First-principles data

Crystal; Case; Method; Remark; ²H QCC (C_Q) [MHz]; Asymmetry parameter η of the electric field gradient tensor
non-crystalline InGaZnO4 formed by cooling at 270 kelvin per picosecond; "H atom (of a hydroxyl; nearest O at 0.979 and 2.11 Å; its O has Zn at 2.04 Å (which has 4 O), Zn at 2.08 Å (4 O), Ga at 2.17 Å (3 O)) at interstitial H (charge -1; as a hydroxyl; nearest metals Zn at 2.4 Å, Zn at 2.5 Å, Ga at 2.5 Å, Zn at 2.9 Å and Zn at 3.1 Å)"; HSE06 on r²SCAN geometries; "such values missed their lab check, which had only other elements; a learned potential made the glass; metals trap two of the electrons, and in HSE06 such forms are almost never as stable as charge +1"; 0.256; 0.06